- orthorhombic SrZr2VN5 (Pnma): r2SCAN atomic volume 12.3 Å³ per atom
- triclinic CaPd2O2(SeO4) (P-1): r2SCAN atomic volume 13.7 Å³ per atom
- monoclinic Cu4MgCo5O10 (Pm): r²SCAN+U atomic volume 10.1 Å³ per atom
- La2AlWN5 (P1): r2SCAN atomic volume 15.4 Å³ per atom
- orthorhombic K4BN2Cl (Pmm2): r2SCAN atomic volume 24.1 Å³ per atom
- Sr3WP4 (P21/c): r2SCAN atomic volume 27.6 Å³ per atom
- Ag2Mg2SiO5 (I4/mcm): r2SCAN atomic volume 11.7 Å³ per atom
- orthorhombic CoGa2O5 (Pnnm): r²SCAN+U atomic volume 12.5 Å³ per atom
- orthorhombic La3O4F (Cmcm): r2SCAN atomic volume 17.7 Å³ per atom
- trigonal Ba12Zn7N6 (P-3), without spin polarization: r2SCAN atomic volume 28.2 Å³ per atom
- orthorhombic SrCuIn5 (Cmcm): r2SCAN atomic volume 25.8 Å³ per atom
- trigonal NiHf2Te2 (P-3m1): r²SCAN+rVV10 atomic volume 24.8 Å³ per atom